Q: What does PBEsol give for K2MgH3F [Immm]?
A: The speed of sound (shear waves, polycrystal) is 3.203 km s⁻¹ and the θ_D^el is 424.3 K.

Q: What does PBEsol give for a (10-10) slab of hexagonal Ge1 Mn1 Sc1 [P-62m] (22.6 Å film)?
A: The near-Fermi-level density of states (DOS, window half-width ≈ 0.2 eV) is 0.627 states/eV per atom, the spin polarization near the Fermi level is -15.09 % and the largest local magnetic moment (spin contribution) is 2.778 μ_B.